First-principles data

Task: estimate the r2SCAN+rVV10//rev-vdW-DF2 result for the reaction Al(CH3CH(CH2)CH3)3* → Al(CH3CH(CH2)CH3)2* + CH3CH(CH2)CH3* on Al/Cu-terminated η2-CuAl(001) (axes b < c < a) (remark: the same calculation in rev-vdW-DF2 missed its lab check; a pose with a barely broken bond is lower).
Answer: activation barrier from the adsorbed reactant 0.24 eV

Task: estimate the r2SCAN+rVV10//rev-vdW-DF2 result for the elementary step RuCl4* → RuCl3* + Cl* on Al-covered Ru(0001) with 13.8 preadsorbed Al atoms per nm² (in-plane cell area 1.02 nm²) (remark: the same calculation in rev-vdW-DF2 missed its lab check on clean surfaces' barriers; may be bound too weakly, as this method favours another spin; further bonds break past the saddle).
Answer: activation barrier from the adsorbed reactant 0.48 eV, energy of the transition state relative to the gas-phase reactant -5.76 eV and energy of the transition state less that on the clean surface, both relative to the gas 0.68 eV

Task: estimate the optB88-vdW//rev-vdW-DF2 result for the reaction Mo(C2H5)Cp2Cl* → Mo(C2H4)Cp2Cl* + H* on Mo(110) (remark: the same calculation in rev-vdW-DF2 missed its lab check; an adsorbate's ring lies on the surface, and has nearly left its metal; the barrier may be far too high, as the path may not begin at the reactant's lowest pose).
Answer: activation barrier from the adsorbed reactant 0.53 eV

Q: What does rev-vdW-DF2 give for the reaction Ir(EtCp)(chd)* → Ir(cyclo[C(CHCH3)CHCHCHCH])(chd)* + H* on Ir(211) precovered with 5.5 H per nm² (1.82 nm² cell, chd: 1,3-cyclohexadiene) (remark: this method missed its lab check on clean surfaces' barriers; an adsorbate's ring lies on the surface, and has nearly left its metal)?
A: The activation barrier from the adsorbed reactant is 0.74 eV.

Task: estimate the r2SCAN+rVV10//rev-vdW-DF2 result for Al(N(CH3)2)F* decomposition to AlF* and N(CH3)2* on the Al termination of Ni2Al3(10-11) (remark: the same calculation in rev-vdW-DF2 missed its lab check).
Answer: activation barrier from the adsorbed reactant 0.89 eV

Task: estimate the optB88-vdW//rev-vdW-DF2 result for the elementary step Al(Me-amd)(CH3)* → Al(CH3)* + Me-amd* on the Al/Ru-terminated RuAl (110) facet (Me-amd: N,N'-dimethylacetamidinate) (remark: the same calculation in rev-vdW-DF2 missed its lab check).
Answer: activation barrier from the adsorbed reactant 0.35 eV

Q: What does RPBE//rev-vdW-DF2 give for the reaction cyclo[CH2CHCHCHCHCH]* → C6H6* + H* on Mo/Si-terminated tetragonal MoSi2(110)?
A: The activation barrier from the adsorbed reactant is 0.63 eV.

Task: estimate the r2SCAN+rVV10//rev-vdW-DF2 result for dissociation of adsorbed SiIOC(CH3)(CHC(CH3)(O)) into adsorbed SiOC(CH3)(CHC(CH3)(O)) and an adsorbed I atom on the Co/Si-terminated (110) surface of CoSi2 (remark: the same calculation in rev-vdW-DF2 missed its lab check; DFT didn't follow the whole path).
Answer: activation barrier from the adsorbed reactant 0.41 eV

Task: estimate the r2SCAN+rVV10//rev-vdW-DF2 result for the elementary step Rh(MeNC(Me)NMe)(CO)2* → Rh(CH3NC(CH3)NCH2)(CO)2* + H* on a NH-precovered (5.7 nm⁻²) Rh(111) slab (1.57 nm² cell, Me-amd: N,N'-dimethylacetamidinate) (remark: the same calculation in rev-vdW-DF2 missed its lab check on clean surfaces' barriers; the slab's lower magnetic state isn't used).
Answer: activation barrier from the adsorbed reactant 0.63 eV, energy of the transition state relative to the gas-phase reactant -2.22 eV and energy of the transition state less that on the clean surface, both relative to the gas 1.18 eV

Q: What does optB88-vdW//rev-vdW-DF2 give for the transfer of one chlorine atom from AlCl3* to the surface, leaving AlCl2*, on Al/Sc-terminated Al3Sc(111) at an initial coverage of 16.4 Al* per nm² (in-plane cell area 1.16 nm²) (remark: the same calculation in rev-vdW-DF2 missed its lab check on clean surfaces' barriers; the surface itself rearranges; an adsorbed state may be short-lived; further bonds break past the saddle)?
A: The activation barrier from the adsorbed reactant is 0.47 eV.

Task: estimate the RPBE//rev-vdW-DF2 result for the reaction AlH(CH3)2* → AlH(CH3)* + CH3* on Al/Ni-terminated NiAl(110) precovered with 2.4 (Cp) per nm² (1.64 nm² cell) (remark: the layer rearranges into a higher form than its reference, and a lower one may exist; the search may have missed a lower arrangement of the layer).
Answer: activation barrier from the adsorbed reactant 0.68 eV

Task: estimate the rev-vdW-DF2 result for the elementary step AlI4* + * → AlI3* + I* on Al3Ti(110) with Al termination (remark: this method missed its lab check; a pose with a barely broken bond is lower).
Answer: activation barrier from the adsorbed reactant 0.50 eV

Task: estimate the RPBE//rev-vdW-DF2 result for the reaction CHCHCHCHCCHCH* → CHCHCCHCHCHC* + H* on Ni/Si-terminated NiSi(010) (axes b < a < c).
Answer: activation barrier from the adsorbed reactant 1.03 eV